DFT results

Crystal	Space group	System	Functional	Remark	Principal ²⁹Si hyperfine value (smallest in size) [MHz]	Principal ²⁹Si hyperfine value (middle in size) [MHz]	Principal ²⁹Si hyperfine value (largest in size) [MHz]
disilicon dinitride oxide (Si2N2O)	Cmc21, #36	(H_i + P_Si) complex, charge -1, spin 1/2, about C1 symmetry, nucleus: Si with 1 O at 1.64 Å and 3 N at 1.70 to 1.72 Å, 2.73 Å from the atom with the most spin	HSE06	this charge is never the stable one; the isotropic part lacks core polarization	-18.5	-18.9	-24.0
diamond cubic Si	Fd-3m	interstitial Nb, charge +1, spin 1, about C3v symmetry, nucleus: Si with 4 Si at 2.35 to 2.44 Å and 1 Nb at 2.75 Å, 2.75 Å from the atom with the most spin, mean of 3 alike	HSE06	sensitive to the k-mesh; the isotropic part lacks core polarization	2.68	3.30	-18.9
alpha-quartz SiO2	P3221	Hf on Si's site next to interstitial H, charge 0, spin 1/2, about C1 symmetry, nucleus: Si with 4 O at 1.60 to 1.62 Å, 3.7 Å from the atom with the most spin	HSE06	this charge is never the stable one; the isotropic part lacks core polarization	-5.12	-5.44	-7.79
beta-silicon nitride	-	(H_i + Si_N) complex, charge +1, spin 1/2, on the N site with 3 Si at a mean 1.74 Å, about Cs symmetry, nucleus: Si with 4 N at 1.68 to 1.97 Å and 1 Si at 2.36 Å, 2.36 Å from the atom with the most spin	HSE06	this charge is never the stable one; the isotropic part lacks core polarization	-19.3	22.3	22.4
3C-silicon carbide	F-43m, #216	(V_C + N_C) complex, 3C polytype, charge 0, spin 1/2, about Cs symmetry, nucleus: Si with 3 C at 1.87 to 1.92 Å and 1 Si at 2.64 Å, with the most spin, mean of 2 alike	HSE06	the isotropic part lacks core polarization	-192	-195	-282
zincblende SiGe	-	V_Ge, an ordered alloy, charge -1, spin 1/2, about Cs symmetry, nucleus: Si with 4 Ge at 2.40 Å, 4.1 Å from the atom with the most spin, mean of 2 alike	HSE06	a lower, rearranged state exists; the state is in doubt; the ground state is unsure; the isotropic part lacks core polarization	-9.02	-9.26	-17.1